Simulation summary

- ErTaO4 in I-4m2: SevenNet-l3i5 (machine-learned potential) lowest zone-centre optic mode frequency (negative when imaginary) 21.70 cm^-1
- T2-phase sodium niobate: PBE computed energy band gap 1.71 eV; vs experiment: NaNbO3 (Pbcm): band gap 3.4 eV (approximate typical value)
- HfZrTi4N6 in C2/m, neutral antisite Hf on the Ti sublattice (HfTi) (site 1 of 2), 24-atom supercell: PBEsol near-Fermi-level density of states (DOS, window half-width ≈ 0.4 eV) 0.362 states/eV per atom
- Co2HfSi2 in I4/mmm: optB86b-vdW near-Fermi-level density of states (DOS, window half-width ≈ 0.2 eV) 0.532 states/eV per atom
- Na2SO4 (sodium sulfate) in Cmcm, neutral O vacancy (VO) (3-fold site), 28-atom supercell, elemental reference states: r2SCAN (remark: doubtful: it includes the strain energy of another functional's geometry) defect formation energy 3.17 eV
- In2Ga2AlP5 in Cm: PBE+D3 heat of formation -0.40 eV/atom
- Al4HfZrC5 in R3m, neutral Al vacancy (VAl) (site 1 of 4), 33-atom supercell: TPSS (remark: doubtful) near-Fermi-level density of states (DOS, window half-width ≈ 0.4 eV) 0.285 states/eV per atom
- Ta2O5 in C2/m: PBE0@PBE computed widest DOS gap near the Fermi level E_F 5.672 eV, computed energy gap between occupied and unoccupied states 5.672 eV; vs experiment: Ta2O5 (phase not stated): band gap 4.2 eV (300 K)
- GeSi3(100) surface in Fmm2, 7.8 Å thick hydrogen-passivated film: LDA surface energy γ relative to the bulk crystal and gas-phase H2 0.064 J/m^2
- SnGeSi in P3m1, neutral Si vacancy (next to 3 Ge and 1 Sn), 24-atom cell, from the pure elements: r2SCAN defect formation energy 1.94 eV
- B2 CoFe(110) surface, 6.0 Å slab: WC computed energy band gap 0.00 eV; vs experiment: bulk CoFe (phase not stated): band gap 0 eV (metallic, no gap)
- Ge2Sn3Si3 in R3m: PBEsol average volume per atom 25.9 Å³/atom